Simulation summary

gaseous AsH2I (name: iodoarsine) was studied in B2GP-PLYP-D3(BJ)//ωB97X-D3(BJ) (remark: not checked against measurements; the ion may have a lower form), where its adiabatic ionization energy equals 9.23 eV.